Calculated properties

Crystal  Symmetry  Method  E$_f$ [eV atom⁻¹]
Li3Ce2AgSe6  C2/m  r²SCAN  -1.47
Cs$_3$TlU$_2$Te$_6$  C2/m, monoclinic  r²SCAN+rVV10  -1.11